Computed values

[DFT-LDA] Cd5ZnTe6 in P3m1, +0.75% biaxial strain in the (11-20) plane: orientationally averaged effective hole mass (harmonic average) = 0.154 mₑ, strain energy per atom = 0.705 meV/atom, mean in-plane stress σ_∥ (positive = tensile) = 0.547 GPa
[vdW-DF-cx] LaYAl2O6 in R32 (remark: doubtful): orientationally averaged effective hole mass (harmonic average) = 1.019 mₑ
[revPBE] SnSi2C3 in I-4m2: orientationally averaged effective hole mass (harmonic average) = 0.442 mₑ
[GGA-PBE] Li2TiMoO6 in R3: orientationally averaged effective hole mass (harmonic average) = 1.976 mₑ
[GGA-PBE] Ge2SiN4 in P21/m, +3% biaxial strain in the (001) plane, other dimensions held: orientationally averaged effective hole mass (harmonic average) = 1.281 mₑ, mean in-plane stress σ_∥ (positive = tensile) = 12.18 GPa
[r2SCAN meta-GGA] GeSi2O6 in C2, monoclinic, +0.5% biaxial strain in the (001) plane (remark: doubtful): orientationally averaged effective hole mass (harmonic average) = 3.272 mₑ
[GGA-PBEsol] orthorhombic tridymite (SiO2) in C222_1, orthorhombic, +1% uniaxial strain along [100], other dimensions held (remark: doubtful): orientationally averaged effective hole mass (harmonic average) = 2.302 mₑ
[GGA-PBE] Sn2Pt2S7Se in Cm, monoclinic, -2% uniaxial strain along [010]: orientationally averaged effective hole mass (harmonic average) = 0.677 mₑ, strain energy per atom = 2.414 meV/atom, σ (uniaxial, tension positive) = -1.631 GPa
[GGA-PBEsol] SnPtS4, 2D sheet, +1% uniaxial strain along a shortest lattice vector: orientationally averaged effective hole mass (harmonic average) = 0.470 mₑ, strain energy per atom = 0.881 meV/atom, in-plane uniaxial stress (+ tensile, − compressive) = 0.823 N/m
[PW91] Pb3ZrTi2O9 in P4mm, tetragonal, +0.5% uniaxial strain along [001]: orientationally averaged effective hole mass (harmonic average) = 0.493 mₑ
[GGA-PBEsol] Zn2SnGeO6 in C2/m, monoclinic, -2% uniaxial strain along [001] (remark: doubtful): orientationally averaged effective hole mass (harmonic average) = 1.440 mₑ
[vdW-DF-C09] Mg3Hf2O7 in Cmc2_1, orthorhombic, +4.5% biaxial strain in the (001) plane, other dimensions held: orientationally averaged effective hole mass (harmonic average) = 0.896 mₑ
[GGA-PBEsol] InScN2 in P3m1, trigonal, +1% biaxial strain in the (0001) plane: orientationally averaged effective hole mass (harmonic average) = 1.371 mₑ, strain energy per atom = 1.727 meV/atom, mean in-plane stress σ_∥ (positive = tensile) = 1.906 GPa
[GGA-PBE] Pb2BiTaO6 in Pmm2, orthorhombic: orientationally averaged effective hole mass (harmonic average) = 1.333 mₑ
[WC] GeSi3O8 in C2, -0.8% biaxial strain in the (001) plane: orientationally averaged effective hole mass (harmonic average) = 2.299 mₑ
[GGA-PBE] Ca2BiTaO6 in I4/m, tetragonal: orientationally averaged effective hole mass (harmonic average) = 0.488 mₑ
[r2SCAN+D4] Al2SeS, 2D sheet, +1.5% biaxial strain in its plane (remark: doubtful): orientationally averaged effective hole mass (harmonic average) = 2.561 mₑ
[LAK] KNO3 in R3m, rhombohedral (remark: doubtful: it relaxed to a cell whose proportions differ from the given one's by over 8%): orientationally averaged effective hole mass (harmonic average) = 3.164 mₑ
[r2SCAN meta-GGA] NaScHfTiO6 in F-43m, cubic (remark: doubtful): orientationally averaged effective hole mass (harmonic average) = 1.122 mₑ
[GGA-PBE] Sr2PbTiO6 in Amm2 (remark: doubtful): orientationally averaged effective hole mass (harmonic average) = 1.552 mₑ
[GFN1-xTB (tight binding)] AgCu2Cl3 in I-4m2, tetragonal (remark: doubtful): orientationally averaged effective hole mass (harmonic average) = 3.345 mₑ
[GGA-PBE] NaLiSe in F-43m, cubic, -0.75% biaxial strain in the (001) plane: orientationally averaged effective hole mass (harmonic average) = 0.705 mₑ, strain energy per atom = 0.520 meV/atom, mean in-plane stress σ_∥ (positive = tensile) = -0.448 GPa
[GGA-PBEsol] InAu7O4 in C2/m, monoclinic (remark: doubtful): orientationally averaged effective hole mass (harmonic average) = 0.934 mₑ
[GGA-PBEsol] MgGeO2 in P4mm (remark: doubtful): orientationally averaged effective hole mass (harmonic average) = 1.566 mₑ